DFT-HSE06 gives Mg₂OS (Pmmn) a 300 K lattice thermal conductivity (LTC) along a from the Peierls–Boltzmann equation using HSE06 of 7.52 W/m-K, a b-axis lattice thermal conductivity at 300 K (HSE06, phonon BTE) of 11.13 W/m-K, a HSE06 κph(300 K) along the crystallographic c axis from the Peierls–Boltzmann equation of 5.87 W/m-K, a thermal-conductivity-weighted median phonon mean free path at 300 K from HSE06 BTE calculations of 10.1 nm, a Tr(κL)/3 of the isotope-pure crystal at 300 K from the phonon Boltzmann equation with HSE06 of 8.39 W/m-K and a proportion of heat-carrying phonon scattering due to 4-phonon interactions at 300 K (Peierls-Boltzmann equation, HSE06 hybrid functional) of 13.6 %.